Computed values

[r²SCAN] LaIrO₃ [Pnma, orthorhombic], temperature: 600 K: frequency at 50% cumulative lattice thermal conductivity for 100 nm grains = 73 cm-1, frequency at 90% cumulative lattice thermal conductivity for 100 nm grains = 193 cm-1
[r²SCAN] Mg4GeSi [R-3m], at 600 K: frequency at 50% cumulative lattice thermal conductivity for 100 nm grains = 104 cm-1, frequency at 90% cumulative lattice thermal conductivity for 100 nm grains = 230 cm-1
[r2SCAN+rVV10] Ba2ZnSi2S7 [C2/c], at 600 K: frequency at 50% cumulative lattice thermal conductivity for 100 nm grains = 37 cm-1, frequency at 90% cumulative lattice thermal conductivity for 100 nm grains = 123 cm-1
[r²SCAN] Pb₅ZrTi₄O₁₅ [Cmm2, orthorhombic], temperature: 300 K: frequency at 50% cumulative lattice thermal conductivity for 100 nm grains = 64 cm-1, frequency at 90% cumulative lattice thermal conductivity for 100 nm grains = 421 cm-1
[r²SCAN] La₂CuN₂F₂ [I4/mmm, tetragonal], temperature: 600 K: frequency at 50% cumulative lattice thermal conductivity for 100 nm grains = 87 cm-1, frequency at 90% cumulative lattice thermal conductivity for 100 nm grains = 268 cm-1
[r²SCAN] CaSeO4 [Cmce], at 600 K: frequency at 50% cumulative lattice thermal conductivity for 100 nm grains = 66 cm-1, frequency at 90% cumulative lattice thermal conductivity for 100 nm grains = 207 cm-1
[r2SCAN+U] Co(VO)2(PO4)2 [P21/c], at 300 K: frequency at 50% cumulative lattice thermal conductivity for 100 nm grains = 82 cm-1, frequency at 90% cumulative lattice thermal conductivity for 100 nm grains = 324 cm-1
[r²SCAN] half-Heusler TiIrSb [F4̄3m, cubic], temperature: 300 K: frequency at 50% cumulative lattice thermal conductivity for 100 nm grains = 85 cm-1, frequency at 90% cumulative lattice thermal conductivity for 100 nm grains = 175 cm-1